{"compound": "InSbSn2", "space_group": "I-42d, no. 122", "method": "r2SCAN+rVV10", "density [g/cm³]": 5.59, "energy above competing phases [meV/atom]": 114, "cohesive energy [eV/atom]": 3.08, "states at Fermi level [per eV per atom]": 0.01}
{"compound": "ordered MgSe0.5S0.5", "space_group": "R-3m, no. 166", "method": "r2SCAN", "density [g/cm³]": 3.48, "energy above competing phases [meV/atom]": 19, "cohesive energy [eV/atom]": 3.78}